DFT results

crystal, symmetry, theory, volume [Å³ per atom]
Sn₂Si₂CGe₃, R3m, GFN1-xTB (tight binding), 21.6